First-principles data

formula & space group & system & theory & remark & result \\
\hline
bare amorphous HfO2 & - & reaction Hf* + ZrCl4(g) → [1 Zr in Hf's place]* + HfCl4(g) at a top Hf atom (originally bonded to 5 O), 1.19 nm² cell & RPBE//r2SCAN+rVV10 & not checked against measurements; one patch of a glass that a learned potential made & reaction energy of the conversion -0.01 eV \\
Si atom adsorbed on the Si termination of CuAl$_2$-type Ta$_2$Si(211) & - & surface reconstructed within the as-cleaved cell, lowest-energy structure found & r2SCAN & not checked against measurements; a lower path may exist; this form of the face wouldn't be stable in equilibrium & Vineyard attempt frequency (across [-111]) 12 THz; magnitude of the saddle's imaginary frequency (across [-111]) 3.1 THz \\
gas-phase dissociative electron attachment e⁻ + NiH(dmap) → Ni(dmap) + H⁻ & - & dmap: 1-dimethylamino-2-propoxo & ωB97M-V//ωB97X-D3(BJ) & not checked against measurements & thermochemical threshold energy at 0 K 2.07 eV \\
Rh(C$_2$H$_4$) on Si-terminated MnP-type RhSi(011), axes b < a < c & - & - & rev-vdW-DF2 & - & net Bader charge on the adsorbate -0.42 e; work function change on adsorption (one adsorbate per 1.58 nm²) -0.25 eV; highest harmonic wavenumber of the adsorbate 3104 cm-1 \\
one Br atom on free-standing graphene with a six-atom hole (one ring) whose 6 rim atoms are replaced by N & - & - & RPBE-D3(0) on r2SCAN+rVV10 geometries & r2SCAN+rVV10 missed the one such barrier measured; may not be converged; partly strain, at r2SCAN+rVV10's lattice constant & energy relative to the free atom (at the transition state for passing through) 0.25 eV; energy relative to ½ Br2 (at the transition state for passing through) 1.36 eV \\
breakdown of CH$_2$NH already adsorbed on Al/Sc-terminated Al$_3$Sc(111) into CH$_2$* and NH* & - & - & harmonic transition-state theory on RPBE//rev-vdW-DF2 & - & log10 of the forward rate constant in s⁻¹ (200 °C) 2.6; log10 of the forward rate constant in s⁻¹ (300 °C) 4.5; log10 of the forward rate constant in s⁻¹ (400 °C) 5.9; log10 of the backward rate constant in s⁻¹ (300 °C, per site at unit coverages) -4.9; log10 of the reaction probability per collision from the gas (300 °C) -2.0 \\
adsorbed CO on clean Pnma NiSi(010), with b the shortest cell edge & - & undissociated, 0.89 molecules/nm² & RPBE & not checked against measurements; the thin slab distorts; the surface is metastable, as it has a lower form & adsorption energy (negative if bound) -1.01 eV \\
Ir(111), with a quarter layer of O in fcc hollows (2×2) & - & O atom (in O2; bonded to O, and to 2 Ir of the surface) of reacted O3 (split into O2 (on Ir) and O (on Ir)), coverage 0.98 per nm² & PBEsol ΔSCF on r2SCAN+rVV10 geometries & other products may be lower & core-level O 1s binding energy (from the Fermi level, calibrated to one measured line) 531.55 eV \\
diamond cubic elemental silicon & - & nickel on a lattice site, charge +1, spin 1/2, about C3v symmetry, nucleus: Si with 1 Ni at 2.29 Å and 3 Si at 2.35 to 2.39 Å, 2.29 Å from the atom with the most spin, mean of 3 alike & r2SCAN on HSE06 geometries & sensitive to the k-mesh & net spin on the atom (in its Voronoi cell) 0.031 electrons \\
interfacial Re at coincident Mo(001)/TiN(001) & - & most compressed Mo site, solute density 1/0.79 nm⁻², coincidence cell 8:9, twist 45°, ε(TiN) = -0.7%, -0.7% & r2SCAN & not checked against measurements; an idealized interface, with no sites tried inside the TiN & segregation energy from a substitutional site in bulk Mo (negative if bound) -0.15 eV \\
α-cristobalite SiO$_2$(101) surface with 4.9 single silanols/nm² & - & etch step (*NH)(*O)2SiF + HF(g) + HF(g) → (*NH)(*O)SiF2 + *OH + HF(g) (HF breaking the Si-O back bond, with a second HF as the proton's relay; NH in place of one of the site's O neighbours), cell area 1.63 nm² & HSE06-D3(BJ)//r2SCAN+rVV10 with a CCSD(T) cluster correction & not checked against measurements; a better way to the gas may need less & desorption energy of the gaseous product 0.47 eV \\
Cu (copper) & Fm$\bar{3}$m & lead as a solute on the (100) face, unreconstructed vicinal (9 $\bar{1}$ 1) surface, steps along [011], terrace width 11.4 Å, one Pb per 7.6 Å of step length, Pb substituting for a step-edge Cu atom & PBEsol & converged only to about 0.04 eV & change in the work function from the clean surface's -0.09 eV \\
exchange reaction BCl$_3$(g) + BH$_3$(g) → BHCl$_2$(g) + BH$_2$Cl(g) & - & - & PW6B95-D3(BJ)//ωB97X-D3(BJ) & not checked against measurements & transition-state enthalpy at 298 K (relative to the separated reactants, singlet path, step 1 of 2) -11.4 kJ/mol \\
pair of neutral Cl and K atoms in vacuum & - & lowest-energy state found, ratio of the interatomic potential to the unscreened nuclear repulsion & scalar-relativistic r2SCAN & not checked against measurements & screening function (0.15 Å apart) 0.363; screening function (0.2 Å apart) 0.278; screening function (0.25 Å apart) 0.222; screening function (0.3 Å apart) 0.183; screening function (0.35 Å apart) 0.148; screening function (0.4 Å apart) 0.120 \\
Li$_2$AuGa & F$\bar{4}$3m & - & TASK & not checked against measurements & ballistic conductance per area (across the (001) plane) 0.842 ×10¹⁵ S/m²; ballistic conductance per area (across the (110) plane) 0.819 ×10¹⁵ S/m²; ballistic conductance per area (across the (111) plane) 0.834 ×10¹⁵ S/m²; ballistic conductance per area (mean over all planes) 0.830 ×10¹⁵ S/m² \\
amorphous InGaZnO$_4$ (a-InGaZnO$_4$) & - & O atom (bonded to 2 In and 1 Zn; 2.96 Å from the defect) at an O vacancy holding two H (charge 0; as two H on metals; the missing O was bonded to 2 In, 1 Ga and 1 Zn; nearest metals In at 2.1 Å, Zn at 2.2 Å, Ga at 2.3 Å, In at 2.6 Å and Zn at 3.0 Å) & r2SCAN & such values missed their lab check; a learned potential made the glass & quadrupole coupling C_Q of ¹⁷O 5.26 MHz; field-gradient asymmetry η 0.30 \\
gas-phase dissociative electron attachment e⁻ + GeH2(NMe2)2 → GeH2(NMe2)⁻ + NMe2 & - & - & PBE0-D3(BJ)//ωB97X-D3(BJ) & not checked against measurements & thermochemical threshold energy at 0 K 1.39 eV \\
4H-carborundum & P6$_3$mc & complex formed by a substitutional boron impurity at the carbon site and the oxygen interstitial, 4H phase, S = 1/2 center at the C h site, net charge 0 e, local symmetry close to Cs & r2SCAN on HSE06 geometries & this charge is never the stable one & net spin on all the B atoms 0.43 electrons; net spin on all the C atoms 0.23 electrons; net spin on all the O atoms 0.09 electrons; net spin on all the Si atoms 0.24 electrons \\
amorphous Si$_3$N$_4$ film surface (4.3 NH$_2$/nm² and 4.3 NH/nm²) against amorphous SiO$_2$ film surface (4.1 OH/nm²) & - & initial uptake of (1-ethyl-1,4-cyclohexadiene)(ethylbenzene)ruthenium with no inhibitor, precursor partial pressure 10 Pa & transition-state theory on rev-vdW-DF2//r2SCAN+rVV10 (no better than guessing on published processes) & this method missed its lab check on sticking probabilities; first steps on ideal surfaces, not a film's selectivity; one patch of a glass that a learned potential made; the limits are for a further step that takes 1 s or no time; the reference surface relaxed to a lower form; the slab has a lower form; this approach missed its lab check on selectivity; uptake on Si3N4 is rough; uptake on SiO2 is rough & lower limit of log10 of the uptake rate on Si3N4 over that on SiO2 (150 °C) -21.8; lower limit of log10 of the uptake rate on Si3N4 over that on SiO2 (250 °C) -17.1; lower limit of log10 of the uptake rate on Si3N4 over that on SiO2 (350 °C) -13.9; upper limit of log10 of the uptake rate on Si3N4 over that on SiO2 (150 °C) -9.6; upper limit of log10 of the uptake rate on Si3N4 over that on SiO2 (250 °C) -5.1; upper limit of log10 of the uptake rate on Si3N4 over that on SiO2 (350 °C) -3.7 \\
bixbyite diindium trioxide & Ia$\bar{3}$ & beryllium interstitial, at the energy minimum of the migration path & HSE06 & a rival form or path lies close; not checked against measurements & lowest principal value of the elastic dipole (positive if it expands the crystal) (charge +2, Fermi level at the valence band top) 10.7 eV; middle principal value of the elastic dipole (positive if it expands the crystal) (charge +2, Fermi level at the valence band top) 11.0 eV; highest principal value of the elastic dipole (positive if it expands the crystal) (charge +2, Fermi level at the valence band top) 14.9 eV \\
CHCHCHC(a) → CHCHCC(a) + H(a) on the Si-terminated (111) face of CoSi$_2$ & - & - & harmonic transition-state theory on r2SCAN+rVV10//rev-vdW-DF2 & the same calculation in rev-vdW-DF2 missed its lab check on barriers & log10 of the forward rate constant in s⁻¹ (200 °C) -1.0; log10 of the forward rate constant in s⁻¹ (300 °C) 1.6; log10 of the forward rate constant in s⁻¹ (400 °C) 3.4; log10 of the backward rate constant in s⁻¹ (300 °C, per site at unit coverages) 4.6 \\
the gas-phase dissociative electron attachment e⁻ + ZnMe(OMe) → Zn(OMe) + CH3⁻ & - & - & r2SCAN-D4//ωB97X-D3(BJ) & not checked against measurements & thermochemical threshold energy at 0 K 3.12 eV \\
cleavage of the Si–O bond in the borosilicate glass model cluster SiF$_3$–OB(OH)$_2$ by aqueous F⁻ & - & microsolvated by 3 extra waters, 1 mol/L etchant, associative route & ωB97M-V/SMD//B3LYP-D4 & this method missed its lab check & electronic energy of the fourth transition state relative to the separated reactants (Si-O breaks) -99.1 kJ/mol; electronic energy of the product complex relative to the separated reactants -117.2 kJ/mol \\
amorphous indium gallium zinc oxide with an atomic ratio of In:Ga:Zn = 4:2:3 & - & O atom (bonded to 2 In and 2 Zn; 2.57 Å from the defect) at an O vacancy holding one H (charge +1; as H on metal; the missing O was bonded to 2 In and 2 Zn; nearest metals Zn at 1.8 Å, Zn at 1.9 Å, In at 2.0 Å, In at 2.6 Å and In at 3.7 Å) & LAK on r2SCAN geometries & such values missed their lab check; a learned potential made the glass & quadrupole coupling C_Q of ¹⁷O 1.97 MHz \\
the reaction NHN* → N2* + H* on Ru(10-11) & - & - & RPBE//rev-vdW-DF2 & - & activation barrier from the adsorbed reactant 0.84 eV \\
Ge(111), with one H on each top Ge atom, after replacing 4.8 H per nm² by I & - & removal of one surface atom as GeI2(g), 1.25 nm² cell & r2SCAN+rVV10 & not checked against measurements; an upper bound & removal energy (at the easiest site found, with any ligands taken from the surface) 4.31 eV \\
Th impurity at a coherent Ir(111)–Ru(0001) interface & - & area per solute 0.77 nm², surface cell ratio 1:1, relative rotation 0°, residual Ru strain 0.5% / 0.5% & PBEsol & the same calculation in r2SCAN missed its lab check; an idealized interface, with no sites tried inside the Ru; the conductor would break within itself first & Rice-Wang change in the work of separation per solute atom (negative if embrittling) (solute on the Ir fracture surface) -4.20 eV \\
amorphous indium gallium zinc oxide with an atomic ratio of In:Ga:Zn = 1:1:4 & - & O atom (neighbours Zn at 1.95 Å (which has 4 O), Zn at 1.97 Å (3 O), Zn at 2.00 Å (4 O), In at 2.30 Å (5 O); 1.88 Å from the defect) at an O vacancy (charge +2; the missing O was bonded to 1 In and 3 Zn; nearest metals In at 2.0 Å, Zn at 2.4 Å, Zn at 2.4 Å, Zn at 2.5 Å and Zn at 3.1 Å) & r2SCAN ΔSCF & not checked against measurements; a learned potential made the glass; without the cell's charged background, about 0.2 eV higher per unit of positive charge & core-level O 1s binding-energy shift (relative to its element's mean in the defect-free film) 0.58 eV \\
isolated Mo(ads) on biaxially strained W(110) (ε = −1.5%, compressive) & - & - & transition-state theory on r2SCAN+rVV10 & not checked against measurements & rate per path of hopping in the easiest direction (25 °C) 0.058 s⁻¹; rate per path of hopping in the easiest direction (100 °C) 31 s⁻¹; rate per path of hopping in the easiest direction (250 °C) 39000 s⁻¹; rate per path of hopping in the easiest direction (400 °C) 2e+06 s⁻¹ \\
Ca-doped wurtzite Al$_{0.67}$Sc$_{0.33}$N with 6.25% cation substitution and compensating N vacancies on 2.08% of N sites & - & σ = 0, single SQS configuration, Al$_{29}$Sc$_{16}$Ca$_3$N$_{47}$ & r2SCAN+rVV10 & - & effective coordination number of Al 3.9; mean bond length of Al 1.906 Å; effective coordination number of Sc 4.0; mean bond length of Sc 2.089 Å; effective coordination number of Ca 3.8; mean bond length of Ca 2.297 Å \\
beta-gallium sesquioxide & - & substitutional sulfur impurity at the oxygen site, 4i lattice site bonded to 3 Ga, mean bond length 1.91 Å, formation energies referenced to the elements in their standard phases & HSE06 & not checked against measurements & formation energy with Fermi level in mid gap 3.20 eV; most stable charge with Fermi level in mid gap 0.00 e; formation energy with Fermi level at valence band top (charge +2) 0.08 eV; formation energy with Fermi level at valence band top (charge 0) 3.20 eV \\
OH* on Al/Ir-terminated IrAl(110) & - & - & rev-vdW-DF2 & - & net Bader charge on the adsorbate -0.81 e; work function change on adsorption (one adsorbate per 1.02 nm²) -0.51 eV; highest harmonic wavenumber of the adsorbate 3591 cm-1 \\